Crystal & Symmetry & Case & experimental value & Method & Electron affinity [eV] \\
\hline
Ta2O5 & Cmmm & (010) surface, 13.0 Å film & Ta2O5 (phase not stated): electron affinity = 3.3 eV & r2SCAN & 4.49 \\
TiO2 & Pnma & (010) surface, 9.4 Å film & TiO2 (phase not stated): electron affinity = 4.1 eV & RPBE & 4.26 \\
SnCdO$_3$ & Pnma, #62 & (001) facet, 5.6 Å film & - & PBE & 5.36 \\
InP & - & film, in (110) orientation,, about 13 Å thick & - & PBEsol & 4.24 \\